DFT results

r²SCAN predicts that ReMo2W (Fm-3m, No. 225) has a ΔHf of 0.04 eV per atom.
r2SCAN+rVV10 gives GaMgSiAs3 (Cc, No. 9) a ΔHf of -0.40 eV per atom.
HSE gives HfSiO4 (I41/amd) a ΔHf of -3.31 eV per atom. In the lab, it shows a formation enthalpy of -2050.6 kJ/mol, or -3.5422 eV/atom (hafnon (zircon structure), 298 K, drop solution calorimetry).
r²SCAN gives Al2NiSc (P4/mmm, No. 123) a ΔHf of -0.55 eV per atom.
HSE gives AlGaTeO6 (P-31c, No. 163) a ΔHf of -1.79 eV per atom.
r2SCAN+U gives Pt3ZnO7 (Pnma, No. 62) a ΔHf of -0.87 eV per atom.
r²SCAN predicts that Hf2InC MAX phase (P63/mmc) has a ΔHf of -0.82 eV per atom.
GGA-PBEsol gives La2SiO5 (P21/c, No. 14) a ΔHf of -3.39 eV per atom.
r²SCAN predicts that ZnGe2F6 (P-3, No. 147) has a ΔHf of -2.32 eV per atom.
r²SCAN gives FeMnB4 (Pmc21, No. 26) a ΔHf of -0.12 eV per atom.
r²SCAN gives AlMgBO4 (Imma, No. 74) a ΔHf of -2.71 eV per atom.
r2SCAN+rVV10 predicts that GaCuOS (P21/c, No. 14) has a ΔHf of -1.07 eV per atom.
r²SCAN gives Zn6Ge5SiAs12 (C2, No. 5) a ΔHf of -0.24 eV per atom.
r²SCAN predicts that SnKF3 (Pnma, No. 62) has a ΔHf of -2.66 eV per atom.
r²SCAN predicts that CaPt5 (P6/mmm) has a ΔHf of -0.59 eV per atom.
r²SCAN gives Nd2Ca2TeSe3 (I4/mmm, No. 139) a ΔHf of -2.05 eV per atom.
r2SCAN+D4 gives GaSiSe (P-3m1, No. 164) a ΔHf of -0.45 eV per atom.
r2SCAN+rVV10 predicts that AuPtTe4 (C2/m, No. 12) has a ΔHf of -0.24 eV per atom.
r2SCAN+U predicts that Al2MnO4 spinel has a ΔHf of -3.02 eV per atom. In the lab, it shows a formation enthalpy of -2100 kJ/mol (298 K).
r²SCAN gives AlIn2AgLi2Te6 (I-42d, No. 122) a ΔHf of -0.67 eV per atom.
r2SCAN+rVV10 gives BSF (P63mc, No. 186) a ΔHf of -1.61 eV per atom.
r2SCAN+rVV10 gives SrBa5Te2O12 (I41/a, No. 88) a ΔHf of -2.59 eV per atom.
r²SCAN gives AlFe3Ta2Sb (R3m, No. 160) a ΔHf of -0.15 eV per atom.
r²SCAN gives Ni2TcNb5B6 (Cm, No. 8) a ΔHf of -0.69 eV per atom.